First-principles data

## the reaction N2H4* → NH2NH* + H* on Ru(10-15) precovered with 1.8 (Cp) per nm², 1.69 nm² cell
harmonic transition-state theory on rev-vdW-DF2 results
remark: this method missed its lab check on clean surfaces' barriers
log10 of the forward rate coefficient in s⁻¹ at 200 °C: 8.6
log10 of the forward rate coefficient in s⁻¹ at 300 °C: 9.4
log10 of the forward rate coefficient in s⁻¹ at 400 °C: 10.0
log10 of the site-normalized backward rate constant in s⁻¹ at unit coverages, 300 °C: 3.6

## the reaction O2* → 2 O* on Ir(211) precovered with 1.8 CH2CHCH2 per nm², 1.09 nm² cell
harmonic transition-state theory on optB88-vdW//rev-vdW-DF2 results
remark: the same calculation in rev-vdW-DF2 missed its lab check on clean surfaces' barriers; no saddle was found on the path
log10 of the forward rate coefficient in s⁻¹ at 200 °C: 12.9
log10 of the forward rate coefficient in s⁻¹ at 300 °C: 13.0
log10 of the forward rate coefficient in s⁻¹ at 400 °C: 13.1
log10 of the site-normalized backward rate constant in s⁻¹ at unit coverages, 300 °C: -8.6

## reaction MoH2(EtCp)2* → MoH2(cyclo[C(CH2CH2)CHCHCHCH])(EtCp)* + H* on Mo(110) precovered with 9.1 CO per nm², supercell area of 1.75 nm²
harmonic transition-state theory on rev-vdW-DF2 results
remark: this method missed its lab check on clean surfaces' barriers; an adsorbate's ring lies on the surface, and has nearly left its metal; an adsorbed state may be short-lived; the barrier may be far too high, as the path may not begin at the reactant's lowest pose; may be too fast, as any rise to the separated fragments isn't counted
log10 of the forward rate coefficient in s⁻¹ at 200 °C: -13.1
log10 of the forward rate coefficient in s⁻¹ at 300 °C: -8.7
log10 of the forward rate coefficient in s⁻¹ at 400 °C: -5.6

## surface reaction cyclo[CCH(O)CH2CH2CCHCHCH](a) → CHCHCCH(O)CH2CH2CCH(a) on the Rh(100) facet
harmonic transition-state theory on optB88-vdW//rev-vdW-DF2 results
remark: the same calculation in rev-vdW-DF2 missed its lab check on barriers
log10 of the forward rate coefficient in s⁻¹ at 200 °C: 5.1
log10 of the forward rate coefficient in s⁻¹ at 300 °C: 6.5
log10 of the forward rate coefficient in s⁻¹ at 400 °C: 7.6
common logarithm of the rate constant of the back reaction in s⁻¹ at 300 °C: 1.6